DFT results

With r2SCAN+rVV10, we obtain for a surface Si atom (bonded to 4 Ni and Si, and to Mo of the adsorbate; 0.2 Å below the adsorbate-free surface's top heavy atom) beside reacted MoCl5 (split into Cl4Mo (on Ni and Si) and Cl (on Si)) on bare, unpassivated NiSi(010) (space group No. 62, Pnma setting, b shortest) (areal coverage of 0.89 per square nanometer) (remark: the thin slab distorts; the surface is metastable, as it has a lower form; other products may be lower) a length of the shortest silicon–nickel bond of 2.29 angstrom, a Si-Ni bond length (max) of 2.52 angstrom, a bond distance R(Si–Si) of 2.42 angstrom and a bond length between surface Si and adsorbate Mo of 2.38 angstrom.